Q: What does r²SCAN give for an O atom (bonded to 1 In and 2 Ga; to 2 In and 2 Ga without the defect; 3.82 Å from the defect) at interstitial H (charge -1; as a hydroxyl; nearest metals Ga at 2.3 Å, Ga at 2.5 Å, Ga at 2.5 Å, Ga at 2.6 Å and Ga at 2.7 Å) in amorphous oxide with a metal composition of In:Ga:Zn = 1:4:1 (remark: not checked against measurements; a learned potential made the glass; it may ionize in a larger cell; metals trap two of the electrons, and in HSE06 such forms are almost never as stable as charge +1; without the cell's charged background, about 0.2 eV higher per unit of positive charge; with the core hole its sign may differ)?
A: The initial-state O 1s binding-energy shift (relative to its element's mean in the defect-free film) is 0.09 eV and the initial-state O 1s binding-energy shift (relative to the same atom without the defect) is -0.59 eV.

Task: estimate the r²SCAN result for an O atom (bonded to 1 Ga and 3 Zn; 2.56 Å from the defect) at an O vacancy holding two H (charge +2; as one H on metal and a hydroxyl; the missing O was bonded to 1 Ga and 3 Zn; nearest metals Ga at 1.7 Å, Zn at 2.1 Å, Zn at 2.1 Å, Zn at 2.3 Å and Zn at 3.4 Å) in a-GaZnO (Ga:Zn = 1:5) (remark: not checked against measurements; a learned potential made the glass; without the cell's charged background, about 0.2 eV higher per unit of positive charge; with the core hole its sign may differ).
Answer: initial-state O 1s binding-energy shift (relative to its element's mean in the defect-free film) 0.04 eV and initial-state O 1s binding-energy shift (relative to the same atom without the defect) 0.21 eV

Q: What does r²SCAN give for an O atom (bonded to 2 In and 1 Ga; to 3 In and 1 Ga without the defect; 2.88 Å from the defect) at an O vacancy holding one H (charge -1; as H on metal; the missing O was bonded to 1 In and 2 Ga; nearest metals Ga at 1.7 Å, In at 2.0 Å, Ga at 3.0 Å, Ga at 3.5 Å and Ga at 3.5 Å) in amorphous In-Ga oxide (In:Ga = 1:1) (remark: not checked against measurements; a learned potential made the glass; it may ionize in a larger cell; metals trap two of the electrons, and in HSE06 such forms are almost never as stable as charge +1; includes a lasting rearrangement of the glass; without the cell's charged background, about 0.2 eV higher per unit of positive charge; with the core hole its sign may differ)?
A: The initial-state O 1s binding-energy shift (relative to its element's mean in the defect-free film) is -0.12 eV and the initial-state O 1s binding-energy shift (relative to the same atom without the defect) is -0.49 eV.

Q: What does r²SCAN give for an O atom (bonded to 4 In; 3.86 Å from the defect) at interstitial H (charge -1; as a hydroxyl; nearest metals Zn at 2.4 Å, In at 2.6 Å, In at 2.7 Å, Zn at 2.8 Å and In at 2.9 Å) in a-InZnO (In:Zn = 2:1) (remark: not checked against measurements; a learned potential made the glass; it may ionize in a larger cell; metals trap two of the electrons, and in HSE06 such forms are almost never as stable as charge +1; includes a lasting rearrangement of the glass; without the cell's charged background, about 0.2 eV higher per unit of positive charge; with the core hole its sign may differ)?
A: The initial-state O 1s binding-energy shift (relative to its element's mean in the defect-free film) is -0.33 eV and the initial-state O 1s binding-energy shift (relative to the same atom without the defect) is 0.20 eV.

Task: estimate the r²SCAN result for an O atom (neighbours Ga at 1.88 Å (which has 5 O), Ga at 1.92 Å (5 O), In at 2.06 Å (5 O)) in a-InGaO (In:Ga = 1:2) (pristine, quenched model 8) (remark: not checked against measurements; a learned potential made the glass).
Answer: initial-state O 1s binding-energy shift (relative to its element's mean in the defect-free film) -0.14 eV

Task: estimate the r²SCAN result for an O atom (bonded to 2 Ga; 3.94 Å from the defect) at interstitial H (charge +1; as a hydroxyl; nearest metals Zn at 2.3 Å, Zn at 2.4 Å, Ga at 2.4 Å, Ga at 2.5 Å and In at 3.0 Å) in amorphous In-Ga-Zn oxide (In:Ga:Zn = 2:3:1) (remark: not checked against measurements; a learned potential made the glass; without the cell's charged background, about 0.2 eV higher per unit of positive charge; with the core hole its sign may differ).
Answer: initial-state O 1s binding-energy shift (relative to its element's mean in the defect-free film) 0.06 eV and initial-state O 1s binding-energy shift (relative to the same atom without the defect) 0.01 eV

Task: estimate the r²SCAN result for an O atom (bonded to 3 Ga; 3.40 Å from the defect) at an O vacancy holding one H (charge -1; as H on metal; the missing O was bonded to 3 Ga; nearest metals Ga at 1.9 Å, Ga at 1.9 Å, Ga at 2.0 Å, Ga at 2.6 Å and Ga at 3.2 Å) in Ga₂O₃ with an amorphous structure (remark: not checked against measurements; a learned potential made the glass; metals trap two of the electrons; without the cell's charged background, about 0.2 eV higher per unit of positive charge; with the core hole its sign may differ).
Answer: initial-state O 1s binding-energy shift (relative to its element's mean in the defect-free film) 0.23 eV and initial-state O 1s binding-energy shift (relative to the same atom without the defect) -0.08 eV

Q: What does r²SCAN give for an O atom (bonded to 1 Ga and 3 Zn; 3.22 Å from the defect) at an O vacancy (charge 0; the missing O was bonded to 1 Ga and 3 Zn; nearest metals Zn at 1.5 Å, Ga at 1.7 Å, Zn at 2.2 Å, Zn at 2.2 Å and Zn at 3.3 Å) in a-GaZnO (Ga:Zn = 1:2) (remark: not checked against measurements; a learned potential made the glass; with the core hole its sign may differ)?
A: The initial-state O 1s binding-energy shift (relative to its element's mean in the defect-free film) is -0.16 eV and the initial-state O 1s binding-energy shift (relative to the same atom without the defect) is -0.06 eV.

Q: What does r²SCAN give for an O atom (bonded to 2 In, 1 Ga and 1 Zn; 2.84 Å from the defect) at an O vacancy with one H 3.5 Å away (charge -1; as H on metal; the missing O was bonded to 2 In and 1 Zn; the metals nearest to the vacant site are In at 1.6 Å, Zn at 1.7 Å, Zn at 1.8 Å, In at 3.6 Å and Zn at 4.0 Å) in amorphous oxide with a metal composition of In:Ga:Zn = 2:1:2 (remark: not checked against measurements; a learned potential made the glass; metals trap two of the electrons, and in HSE06 such forms are almost never as stable as charge +1; without the cell's charged background, about 0.2 eV higher per unit of positive charge; with the core hole its sign may differ)?
A: The initial-state O 1s binding-energy shift (relative to its element's mean in the defect-free film) is 0.45 eV and the initial-state O 1s binding-energy shift (relative to the same atom without the defect) is 0.12 eV.

Task: estimate the r²SCAN result for an O atom (bonded to 2 In, 1 Ga and 1 Zn; 3.40 Å from the defect) at an O vacancy (charge 0; the missing O was bonded to 2 In and 2 Zn; nearest metals Zn at 1.4 Å, Zn at 1.5 Å, In at 2.4 Å, In at 2.6 Å and Zn at 3.6 Å) in amorphous oxide with a metal composition of In:Ga:Zn = 3:1:1 (remark: not checked against measurements; a learned potential made the glass; with the core hole its sign may differ).
Answer: initial-state O 1s binding-energy shift (relative to its element's mean in the defect-free film) 0.47 eV and initial-state O 1s binding-energy shift (relative to the same atom without the defect) -0.06 eV

Task: estimate the r²SCAN result for an O atom (bonded to 2 Ga and 1 Zn; 3.73 Å from the defect) at interstitial H (charge +1; as a hydroxyl; nearest metals Ga at 2.4 Å, Ga at 2.5 Å, Ga at 2.5 Å, Zn at 3.0 Å and Ga at 3.1 Å) in a-GaZnO (Ga:Zn = 5:1) (remark: not checked against measurements; a learned potential made the glass; without the cell's charged background, about 0.2 eV higher per unit of positive charge; with the core hole its sign may differ).
Answer: initial-state O 1s binding-energy shift (relative to its element's mean in the defect-free film) -0.08 eV and initial-state O 1s binding-energy shift (relative to the same atom without the defect) 0.03 eV

Task: estimate the r²SCAN result for an O atom (bonded to 2 In and 2 Zn; 3.04 Å from the defect) at an O vacancy (charge +2; the missing O was bonded to 4 Zn; nearest metals Zn at 2.5 Å, Zn at 2.6 Å, Zn at 2.6 Å, Zn at 2.9 Å and Zn at 3.0 Å) in amorphous oxide with a metal composition of In:Ga:Zn = 5:1:6 (remark: not checked against measurements; a learned potential made the glass; without the cell's charged background, about 0.2 eV higher per unit of positive charge; with the core hole its sign may differ).
Answer: initial-state O 1s binding-energy shift (relative to its element's mean in the defect-free film) 0.12 eV and initial-state O 1s binding-energy shift (relative to the same atom without the defect) 0.20 eV